We ran HSE03 on K2NaAlF6 (space group Fm-3m) (+2% biaxial strain in the (111) plane) and found that its computed band gap is 8.9 eV.